DFT results

Rb₃CoF₆ (#71)
functional: r²SCAN+U
volume per atom: 18.5 Å^3/atom

LiBH4 (P63mc)
functional: r²SCAN
volume per atom: 7.9 Å^3/atom

Ca11Sb10 (I4/mmm)
functional: r²SCAN+rVV10
volume per atom: 29.4 Å^3/atom

CrSeCl (#59)
functional: r²SCAN+rVV10
volume per atom: 21.4 Å^3/atom

BaNi2S2 (I4/mmm)
functional: r²SCAN
volume per atom: 18.1 Å^3/atom

Hf₂TiN₂Cl₂ (#160)
functional: r²SCAN+rVV10
volume per atom: 14.7 Å^3/atom

TlICl (#14)
functional: r²SCAN+rVV10
volume per atom: 36.2 Å^3/atom

La₂YS (#139)
functional: r²SCAN
volume per atom: 31.4 Å^3/atom